{"compound": "Na2CdSnS4 (sodium cadmium tin sulfide)", "space_group": "C2, #5", "method": "PBE", "calculated electronic band gap [eV]": 1.93}
{"compound": "wurtz-stannite AgCd2GaS4", "system": "r2SCAN-optimized structure", "expt.": "optical gap = 2.15 eV (orthorhombic, 300 K)", "method": "r2SCAN0", "calculated electronic band gap [eV]": 3.16}
{"compound": "calcite-type manganese(II) carbonate", "method": "HSE06", "calculated electronic band gap [eV]": 5.48}
{"compound": "CsB3O5 (cesium triborate)", "space_group": "P212121, #19", "expt.": "optical gap = 7.42 eV (absorption edge)", "method": "revPBE", "calculated electronic band gap [eV]": 5.20}